According to r²SCAN+rVV10, a surface Ti atom (bonded to 5 N, and to Si of the adsorbate; level with the adsorbate-free surface's top heavy atom) beside the adsorbed product of the step SiH3(NiPr2) → SiH3* + NiPr2* on pristine TiN (100) facet (coverage 0.86 per nm²) (remark: the product may have lower forms) has a d_min(Ti–N) of 2.12 angstrom, a longest Ti–N bond of 2.15 angstrom and a d(Ti–Si_ads) of 2.64 angstrom.